| compound | symmetry | case | method | remark | result |
|---|---|---|---|---|---|
| Ca2GeS4 | P21/m, No. 11 | on the lattice of Sr2GeS4 | B3LYP | - | calculated band gap 3.53 eV |
| BaIn4GeSi2 | P4/mmm, No. 123 | on the lattice of BaMg4GeSi2 | SevenNet-0 (machine-learned potential) | - | elastic constant C44 2.79 GPa; Poisson's ratio (Hill average) 0.479; longitudinal speed of sound in a polycrystal 3.670 km/s; transverse speed of sound in a polycrystal 0.732 km/s; elastic Debye temperature 87.13 K |
| LaPd6Sb | P4/mmm | - | MACE-MPA-0 (machine-learned potential) | - | energy of formation -0.58 eV/atom |
| FePd4Zn | P4/mmm, No. 123 | +2.4% shear strain between [110] and [001] | PBEsol | not the ground state | mean distance to the nearest neighbour 2.559 Å; shortest distance from Fe to its first shell of neighbours 2.552 Å; longest distance from Fe to its first shell of neighbours 2.797 Å |
| K4CdCl6 | R-3c | +1.5% biaxial strain in the (0001) plane | r2SCAN | - | calculated smallest direct gap 4.835 eV |
| TiSnO4 | I-4m2 | - | DD-PBE0 | - | calculated band gap 4.15 eV |
| Nb8Cu | I4/mmm, No. 139 | - | GFN1-xTB (tight binding) | - | volume 18.5 Å³/atom |
| Sc2LiAgTe4 | Ima2, No. 46 | - | HSE06 | - | calculated band gap 1.06 eV |
| Na2MgZrSeS3 | P1, No. 1 | - | PBEsol | - | hole mass (harmonic mean over directions) 0.566 m_e; energy relative to the Pm order -4.137 meV/atom |
| BaSrTl4O4 | P2/m, No. 10 | - | LDA | doubtful: it includes the strain energy of another functional's geometry | energy of formation -1.64 eV/atom |
| Ag2Al2S3Te | C2, No. 5 | - | PBEsol | - | shear modulus (Hill average) 18.85 GPa; Young's modulus (Hill average) 51.53 GPa; Poisson's ratio (Hill average) 0.367; longitudinal speed of sound in a polycrystal 4.456 km/s; transverse speed of sound in a polycrystal 2.043 km/s |
| Pd9Ni2Au | P4/mmm | at 12 GPa | r2SCAN | doubtful | volume 13.8 Å³/atom |